According to r2SCAN, a Ge3 Rh5(041) slab (Pbam) has a work function of 4.81 eV.